Task: estimate the r2SCAN+U result for BaCo(PO4)2 (No. 12).
Answer: Co quadrupolar coupling magnitude 118 MHz, highest-frequency Co NQR line 25.1 MHz, Vzz(P) -2.09 ×10²¹ V/m² and phosphorus electric field gradient (EFG) asymmetry parameter 0.34